monolayer SnSe2 on a polar monolayer of α-In2Se3-type In2S3, 1×1 on 1×1 cells, the polar layer strained to fit, as the polar layer's dipole switches from away from SnSe2 to toward it | r2SCAN+rVV10 (remark: not checked against measurements) | change in energy: 0.61 meV/Å² | change in the electrostatic potential step (vacuum above minus below): 3.244 V | change in the valence band offset (SnSe2's edge minus the polar layer's): -1.609 eV | change in the mean electrostatic potential at SnSe2's atoms relative to the polar layer's: 1.590 V
single ZrS2 sheet on a polar monolayer Ga2Se3 substrate of the α-In2Se3 structure type, 1×1/1×1 stack, matching strain applied to the polar layer, its polarization P switched away → toward ZrS2 | r2SCAN+rVV10 (remark: not checked against measurements; rough, as the gap is nearly or fully closed) | change in energy: -0.03 meV/Å² | change in the valence band offset (ZrS2's edge minus the polar layer's): -0.863 eV | change in the conduction band offset (ZrS2's edge minus the polar layer's): -0.847 eV | change in the mean electrostatic potential at ZrS2's atoms relative to the polar layer's: 0.883 V
single MoSe2 sheet on a polar monolayer In2S3 substrate of the α-In2Se3 structure type, 2×2 on √3×√3 cells, rotated by 30°, the polar layer strained to fit, as the polar layer's dipole switches from away from MoSe2 to toward it | optB86b-vdW (remark: not checked against measurements; rough, as the gap is nearly or fully closed) | change in energy: 1.03 meV/Å² | change in the conduction band offset (MoSe2's edge minus the polar layer's): -1.214 eV | change in the mean electrostatic potential at MoSe2's atoms relative to the polar layer's: 1.238 V
vertical stack of monolayer MoSe2 (top) and polar monolayer CuBiP2Se6 (bottom), 2×2/1×1 stack, matching strain applied to the polar layer, its polarization P switched away → toward MoSe2 | optB86b-vdW (remark: not checked against measurements) | change in energy: -1.05 meV/Å² | change in the electrostatic potential step (vacuum above minus below): 0.650 V | change in the valence band offset (MoSe2's edge minus the polar layer's): -0.364 eV | change in the mean electrostatic potential at MoSe2's atoms relative to the polar layer's: 0.346 V